formula & symmetry & system & theory & result \\
\hline
strontium copper hydride (SrCuH$_3$) & No. 36 & - & r²SCAN & ΔH$_f$ -0.42 eV per atom \\
magnesium hafnium zirconium nitride (Mg$_2$HfZrN$_4$) & No. 10 & - & HSE & average volume per atom 11.3 A^3/atom \\
scandium tantalum oxide (ScTaO$_4$) & No. 119 & - & GGA-PBEsol & zero-frequency electronic refractive index (directional average) 2.181; birefringence (n$_e$ − n$_o$) -0.080 \\
zinc nickel oxide (Zn$_5$NiO$_6$) & No. 12 & +3% shear strain between [100] and [010] & HSE & largest atomic spin magnetic moment 1.733 μ_B; elastic strain energy 2.301 meV atom⁻¹; shear stress σ$_s$ 2.545 GPa \\